DFT results

r2SCAN with spin–orbit coupling gives Ac₃Al₂RhO₉ (P-3m1) a r2SCAN gap with the coupling of 2.15 eV. r2SCAN with spin–orbit coupling predicts that Pb₅ZnGa₆S₁₅ (Ama2) has a r2SCAN gap with the coupling of 2.21 eV. As measured, it has a band gap of 2.32 eV (orthorhombic). r2SCAN with spin–orbit coupling gives CaCd3Cl8 (R-3m) a r2SCAN gap with the coupling of 4.22 eV. r2SCAN with spin–orbit coupling predicts that Tl₃SbS₄ (P-1) has a r2SCAN gap with the coupling of 1.51 eV. r2SCAN with spin–orbit coupling gives TlAgHfS₃ (P2₁/m) a r2SCAN gap with the coupling of 1.38 eV. r2SCAN with spin–orbit coupling gives C₁₀H₁₂CdO₈ (C2/c) a r2SCAN gap with the coupling of 3.69 eV. r2SCAN with spin–orbit coupling predicts that NaLi₂RhCl₆ (R3) has a r2SCAN gap with the coupling of 2.11 eV. r2SCAN with spin–orbit coupling gives KSrBe2(BO3)2F (P63/m) a r2SCAN gap with the coupling of 5.52 eV. r2SCAN with spin–orbit coupling predicts that BaTeF₆ (P2₁/c) has a r2SCAN gap with the coupling of 5.55 eV. r2SCAN with spin–orbit coupling predicts that Ba₃Ga₃N₅ (P-1) has a r2SCAN gap with the coupling of 1.68 eV. r2SCAN with spin–orbit coupling gives Cs₂InP (Amm2) a r2SCAN gap with the coupling of 0.38 eV. r2SCAN with spin–orbit coupling gives BaHf₄(PO₄)₆ (R-3) a r2SCAN gap with the coupling of 5.80 eV.